Calculated properties

formula	symmetry	method	remark	result
Al<sub>2</sub>Pt<sub>2</sub>Co	Imm2, #44	EAM (force field)	-	shear modulus (VRH average) 54.86 GPa; VRH-averaged elastic modulus E 148.9 GPa; Voigt-Reuss-Hill Poisson ratio ν<sub>VRH</sub> 0.357; isotropic aggregate V<sub>P</sub> 4.618 km/s; transverse sound velocity v<sub>t</sub> of the polycrystalline aggregate 2.179 km/s; Θ<sub>D</sub> (elastic) 299.7 K
In6AlGaP8	Amm2	MACE-MPA-0 (machine-learned potential)	-	shear modulus (VRH average) 32.25 GPa; VRH-averaged elastic modulus E 84.52 GPa; Voigt-Reuss-Hill Poisson ratio ν<sub>VRH</sub> 0.310; Vickers hardness H<sub>V</sub> from an empirical formula 4.870 GPa; isotropic aggregate V<sub>P</sub> 5.238 km/s; transverse sound velocity v<sub>t</sub> of the polycrystalline aggregate 2.747 km/s
Co<sub>2</sub>PtAl<sub>5</sub>	I4/mmm, #139	EAM (force field)	doubtful: it relaxed to a cell whose proportions differ from the given one's by over 8%	shear modulus (VRH average) 48.11 GPa; VRH-averaged elastic modulus E 129.4 GPa; elastic stiffness constant C<sub>11</sub> 185.8 GPa; elastic stiffness constant C<sub>12</sub> 117.0 GPa; elastic stiffness constant C<sub>13</sub> 118.2 GPa; elastic stiffness constant C<sub>33</sub> 173.7 GPa
MoAu7	P-6m2	PET-OMat-S (machine-learned potential)	-	shear modulus (VRH average) 28.36 GPa; VRH-averaged elastic modulus E 79.51 GPa; elastic stiffness constant C<sub>11</sub> 166.5 GPa; elastic stiffness constant C<sub>12</sub> 131.0 GPa; elastic stiffness constant C<sub>13</sub> 108.3 GPa; elastic stiffness constant C<sub>33</sub> 188.0 GPa